Calculated properties

(101̄0) hexagonal MoGe surface (space group P6/mmm, no. 191), 15.6 Å film
functional: revPBE
density of states N(E) averaged over approximately EF ± 0.2 eV: 0.625 states/eV per atom

PdTe2 (space group Pa-3), neutral Pd-on-Te antisite, 24-atom cell
functional: DFT (PBEsol)
mean outward displacement of first-shell atoms from the defect site: -0.042 Å
largest displacement of a host atom: 0.374 Å